Computed values

At the DFT-r2SCAN level, a neutral missing In atom (site 2 of 3) in In6GaP7 in #1 (28-atom supercell) shows an average outward relaxation of the first-neighbor shell around the defect of -0.061 angstrom and a maximum host-atom displacement of 0.263 angstrom.
According to DFT-r2SCAN, a neutral missing Al atom (site 3 of 9) in ordered In0.1Al0.9Sb in #1 (40-atom supercell) has an average outward relaxation of the first-neighbor shell around the defect of -0.163 angstrom and a maximum host-atom displacement of 0.273 angstrom.
At the DFT-PBEsol level, a neutral missing Na atom in ilmenite-type NaMnCl3 (30-atom supercell) shows an average outward relaxation of the first-neighbor shell around the defect of 0.077 angstrom and a maximum host-atom displacement of 0.105 angstrom.
According to DFT-r2SCAN, a neutral missing Pd atom (14-fold site) in Sc4Pd3In in #166 (32-atom supercell) has an average outward relaxation of the first-neighbor shell around the defect of -0.004 angstrom and a maximum host-atom displacement of 0.094 angstrom.
According to DFT-HSE06, a neutral S vacancy in Ca3STe2 in P63/mmc (36-atom cell) has an average outward relaxation of the first-neighbor shell around the defect of 0.071 angstrom and a maximum host-atom displacement of 0.074 angstrom.
According to DFT-r2SCAN, a neutral missing In atom (site 6 of 7) in In7P2As2Sb3 in #1 (28-atom supercell) has an average outward relaxation of the first-neighbor shell around the defect of -0.374 angstrom and a maximum host-atom displacement of 0.460 angstrom.
According to DFT-r2SCAN, a neutral vanadium-on-Ru antisite in V6MnRu in #38 (32-atom supercell) has an average outward relaxation of the first-neighbor shell around the defect of -0.004 angstrom and a maximum host-atom displacement of 0.024 angstrom.
According to r2SCAN+D3(BJ), a neutral Te vacancy (site 3 of 3) in Ga8Te3Se4S in Pm (32-atom cell) has an average outward relaxation of the first-neighbor shell around the defect of -0.134 angstrom and a maximum host-atom displacement of 0.522 angstrom.
According to DFT-r2SCAN, a neutral Sb vacancy in Ba3NiSb2O9 in P-3m1 (30-atom cell) (remark: doubtful: the cell may not be fully relaxed) has an average outward relaxation of the first-neighbor shell around the defect of 0.260 angstrom and a maximum host-atom displacement of 0.377 angstrom.
At the DFT-r2SCAN level, a neutral P vacancy in B4N3P in Amm2 (64-atom cell) shows an average outward relaxation of the first-neighbor shell around the defect of -0.170 angstrom and a maximum host-atom displacement of 0.434 angstrom.
According to DFT-r2SCAN, a neutral missing Al atom in TiPt2Al in #123 (32-atom supercell) has an average outward relaxation of the first-neighbor shell around the defect of -0.025 angstrom and a maximum host-atom displacement of 0.118 angstrom.
According to DFT-r2SCAN, a neutral Co vacancy in Ru2CoNi in P-6m2 (36-atom cell) (remark: doubtful) has an average outward relaxation of the first-neighbor shell around the defect of -0.002 angstrom and a maximum host-atom displacement of 0.039 angstrom.